First-principles data

compound & symmetry & system & theory & remark & highest zone-center phonon frequency [cm⁻¹] \\
\hline
ordered Cd₀.₂₅Zn₀.₇₅O & R3m & - & MACE-MPA-0 (machine-learned potential) & without LO-TO splitting & 549 \\
BInZr₂ & P6₃/mmc & - & MACE-MPA-0 (machine-learned potential) & without LO-TO splitting & 420 \\
ordered TaW₀.₅Mo₀.₅P₂ & Pm & - & PET-OMat-S (machine-learned potential) & without LO-TO splitting & 405 \\
B11 CuTi & - & at 6 GPa & EAM (force field) & without LO-TO splitting & 292 \\
ordered Zn₀.₅Cd₀.₅Ga₀.₅Al₁.₅O₄ & R3m & +1.5% equibiaxial strain in (0001), other strain components zero & DFT (r2SCAN) & without LO-TO splitting & 789 \\
NiAuCo2In2 & P3m1 & - & SevenNet-0 (machine-learned potential) & without LO-TO splitting & 187 \\
InAlO3 & R3c & - & DFT-PBE & without LO-TO splitting & 656 \\
InGaSb2 & P3m1 & +1% biaxial strain in the (0001) plane & DFT-PBEsol & without LO-TO splitting & 202 \\
BiSbSTe2 & - & sheet, +4.5% biaxial strain in its plane & DFT-PBE & without LO-TO splitting & 206 \\
ordered Sn₀.₅Ge₀.₂₅Si₀.₂₅O₂ & P2/m & - & DFT-PBEsol & without LO-TO splitting & 837 \\
BaBeTe₂ & R3̄m & - & DFT-PBEsol & without LO-TO splitting & 243 \\
Ge₅Si & P3m1 & - & DFT-PBE & without LO-TO splitting & 372 \\